DFT results

pristine Cu(111), C atom (bonded to 3 H and N; one of 4 alike) of intact adsorbed W(NtBu)2(NMe2)2, adsorption density 0.67 nm⁻²
functional: r2SCAN ΔSCF on r2SCAN+rVV10 geometries
remark: not checked against measurements
core-level C 1s binding-energy shift (relative to C bonded to 3 H and N in gaseous W(NtBu)2(NMe2)2, after adding the adsorbate-free surface's work function): -0.53 eV
initial-state part of the C 1s shift (relative to C bonded to 3 H and N in gaseous W(NtBu)2(NMe2)2, after adding the adsorbate-free surface's work function): 1.61 eV
final-state (screening) part of the C 1s shift (relative to C bonded to 3 H and N in gaseous W(NtBu)2(NMe2)2, after adding the adsorbate-free surface's work function): -2.14 eV